{"formula": "Ba4HgZnAs4", "sg": "#23", "xc": "hybrid DFT (HSE06)", "calculated smallest direct band-gap energy E_g,dir [eV]": 1.17}
{"formula": "TaSeS", "sg": "#156", "xc": "DFT (r2SCAN)", "E_form [eV per atom]": -1.04}
{"formula": "Rb2PdS2", "sg": "#71", "xc": "r2SCAN+rVV10", "crystal density [g/cc]": 4.39, "signed distance to the hull of all other phases (positive above) [meV/atom]": -69, "atomization energy per atom [eV per atom]": 3.52}
{"formula": "NaLi2Si", "sg": "#166", "xc": "DFT (r2SCAN)", "magnetic moment [Bohr magnetons per atom]": 0.00}
{"formula": "Ac2IrHg", "sg": "#225", "xc": "DFT (r2SCAN)", "magnetic moment [Bohr magnetons per atom]": 0.00}
{"formula": "Hg(IO3)2", "sg": "#143", "xc": "DFT-PBEsol", "remark": "without LO-TO splitting", "highest phonon wavenumber at q = 0 (without LO–TO splitting) [cm⁻¹]": 748}
{"formula": "UIr3", "sg": "#221", "xc": "DFT-PBEsol", "magnetic moment [Bohr magnetons per atom]": 0.00}
{"formula": "TaNb2MoCo2", "sg": "#42", "xc": "PBEsol with the coupling to phonons", "Sommerfeld constant γ [mJ/(mol K²)]": 18.04}
{"formula": "ZnP2", "sg": "#33", "experiment": "ZnP2 (phase not stated): formation enthalpy -24.3 kcal/mol (298 K)", "xc": "DFT (r2SCAN)", "E_form [eV per atom]": -0.33}
{"formula": "TlGeCl3", "sg": "R3c", "xc": "rev-vdW-DF2", "cell volume per atom [A^3/atom]": 29.0}
{"formula": "SrPtBe", "sg": "#198", "xc": "phonons alone in r2SCAN, at 300 K", "r2SCAN electron mean free path at room temperature [nm]": 3.7}
{"formula": "cubic AgNbO3", "xc": "DFT (r2SCAN)", "E_form [eV per atom]": -2.05}
{"formula": "NaThRuH6", "sg": "#216", "xc": "r2SCAN with the coupling to phonons", "linear specific heat coefficient at the r2SCAN level [mJ/(mol K²)]": 7.29}
{"formula": "Th3Si(P2O7)4", "sg": "#1", "xc": "DFT (r2SCAN)", "static dielectric constant": 7.7}
{"formula": "HgNbS2", "sg": "#187", "case": "wavelength: 633, thickness: 10", "xc": "r2SCAN, for the best-conducting or the mean polarisation", "lowest plasmon excitation energy (polarization-averaged or polarized along the best-conducting direction) [eV]": 1.40}
{"formula": "Li2ZrTl", "sg": "#225", "xc": "DFT (r2SCAN)", "cell volume per atom [A^3/atom]": 17.6}
{"formula": "SnGe2O6", "sg": "P312", "xc": "hybrid DFT (HSE06)", "magnetic moment [Bohr magnetons per atom]": 0.00}
{"formula": "TiTcB4", "sg": "#71", "xc": "DFT (r2SCAN)", "E_form [eV per atom]": -0.63}
{"formula": "Zn4B6O13", "sg": "I-43m", "xc": "DFT (r2SCAN)", "electron density-of-states effective mass [m_0]": 0.64, "m*_e along the lightest axis [m_0]": 0.66, "electron effective mass in the heaviest direction [m_0]": 0.66, "energy separation to the next conduction band at the CBM [eV]": 3.94, "hole density-of-states effective mass [m_0]": 13.61, "minimum eigenvalue of the hole effective-mass tensor [m_0]": 4.61}
{"formula": "Ba2Ag3Cd", "sg": "Imm2", "xc": "DFT-PBEsol", "maximum-to-minimum directional resistivity ratio": 1.50, "electron-phonon resistivity at room temperature along the direction of highest conductivity [μΩ cm]": 29.65, "300 K nanowire resistivity for a square cross section 8 nm on a side [μΩ cm]": 41.1, "τ_Drude(300 K) [fs]": 8.5, "plasma frequency (PBEsol) [eV]": 4.07, "Ziman resistivity ρ_e-ph at T = 77 K [μΩ cm]": 8.00}
{"formula": "Rb2NaSbF6", "sg": "Fm-3m", "xc": "DFT (r2SCAN)", "calculated energy gap [eV]": 4.57}
{"formula": "Mg2AlB4", "sg": "#71", "xc": "DFT (r2SCAN)", "E_form [eV per atom]": -0.01}
{"formula": "Ba2Sn", "sg": "#225", "xc": "hybrid DFT (HSE06)", "calculated energy gap [eV]": 0.53}
{"formula": "PtThSe", "sg": "#129", "xc": "DFT (r2SCAN)", "magnetic moment [Bohr magnetons per atom]": 0.00}
{"formula": "KNaRhH5", "sg": "Ama2", "xc": "DFT (r2SCAN)", "magnetic moment [Bohr magnetons per atom]": 0.00}
{"formula": "Cs2PoO3", "sg": "#14", "xc": "DFT (r2SCAN)", "magnetic moment [Bohr magnetons per atom]": 0.00}
{"formula": "Ni3CdGaS2", "sg": "R-3m", "xc": "DFT (r2SCAN)", "crystal density [g/cc]": 6.58, "atomization energy per atom [eV per atom]": 3.85, "DOS at the Fermi level [per eV per atom]": 0.213}
{"formula": "CsRb2Ag3Bi2", "sg": "R3m", "case": "element: Rb", "xc": "r2SCAN, harmonic", "RMS displacement of Rb along one axis at 298 K (r2SCAN) [angstrom]": 0.239}
{"formula": "AcI", "sg": "#194", "xc": "r2SCAN+rVV10", "cell volume per atom [A^3/atom]": 36.9}
{"formula": "stillwellite-type LaGeBO5", "sg": "#144", "xc": "DFT (r2SCAN)", "magnetic moment [Bohr magnetons per atom]": 0.00}
{"formula": "SnNb5Se8", "sg": "#12", "xc": "DFT (r2SCAN)", "crystal density [g/cc]": 6.86, "signed distance to the hull of all other phases (positive above) [meV/atom]": 115, "atomization energy per atom [eV per atom]": 4.83, "DOS at the Fermi level [per eV per atom]": 0.37}
{"formula": "ReO2", "sg": "#123", "xc": "DFT (r2SCAN)", "calculated energy gap [eV]": 0.00}